Computed values

1T-ZrTe2 (space group P-3m1, #164), [11-20] axis strained uniaxially by +2% | HSEsol | calculated band gap: 0.00 eV
TiZr (space group I4/mmm, #139) | DFT-r2SCAN | density: 5.752 g/cm³ | mean distance to the nearest neighbour: 2.867 Å | lattice constant a: 4.955 Å | lattice constant c: 13.08 Å | mean distance from the Zr site to its 8 nearest neighbours: 3.014 Å
TaZr3Ga2 (space group Fmm2, #42) | DFT-HSE06 (remark: doubtful: it includes the strain energy of another functional's geometry) | formation energy: -0.47 eV per atom
TaNbAs2O10 (space group Amm2, #38) | SevenNet-0 (machine-learned potential) | shear modulus (Hill average): 28.46 GPa | Young's modulus (Hill average): 77.00 GPa | Poisson's ratio (Hill average): 0.353 | longitudinal speed of sound in a polycrystal: 5.297 km/s | transverse speed of sound in a polycrystal: 2.526 km/s | elastic Debye temperature: 339.1 K
Sc2Co4BCSi2 (space group Amm2, #38) | DFT (LDA) | density of states within about 0.2 eV of the Fermi level: 0.452 states/eV per atom
BaAl2Se4 (space group Ama2, #40) | DFT-PBEsol | calculated smallest direct gap: 2.489 eV
VIr (space group Pm-3m, #221) | DFT-r2SCAN | net magnetic moment: 0.95 μB per atom
SrO2 (space group Pa-3, #205) | DFT-HSE06 | formation energy: -1.85 eV per atom [experimental value: SrO2 (I4/mmm): formation enthalpy -630.9 kJ/mol (298 K)]
LaCuGa6 (space group P4/mmm, #123) | DFT-r2SCAN | density of states within about 0.2 eV of the Fermi level: 0.209 states/eV per atom
Nb4C2PS (space group P-6m2, #187) | SevenNet-l3i5 (machine-learned potential) | bulk modulus: 174 GPa
SnGe7C4 (space group P3m1), +1% uniaxial strain along [11-20] | PET-MAD-S 1.6 (machine-learned potential) | lowest optical phonon at the zone centre (negative if imaginary): 51.32 cm⁻¹
zinc-blende GaSb | DFT-PBEsol | volume: 28.6 Å³ per atom
YBaCuFeO5 (space group P4mm, #99), +2% uniaxial deformation along [001], cell otherwise fixed | DFT-HSE06 (remark: not the ground state) | largest spin moment on one atom: 3.980 μB
TaMo2SiC4 (space group P3m1, #156) | DFT-PBEsol | lowest optical phonon at the zone centre (negative if imaginary): 91.55 cm⁻¹
Sc2InGaN4 (space group P3m1, #156), [0001] axis strained uniaxially by -0.8% | optB88-vdW | calculated smallest direct gap: 1.347 eV
MgAuCuGa (space group F-43m, #216) | revTPSS | density of states within about 0.2 eV of the Fermi level: 0.218 states/eV per atom | mean Fermi velocity: 12.65 10⁵ m/s